formula  case  theory  remark  no. of slab bonds still broken at the end
clean (111) surface of platinum  one impact of a neutral 6.8 eV Xe atom, 45° off normal, 0 K slab, initial line of flight 1.71 and 0.47 Å from two outermost-layer Pt atoms  r2SCAN molecular dynamics  not checked against measurements; one trajectory, not a mean  0.00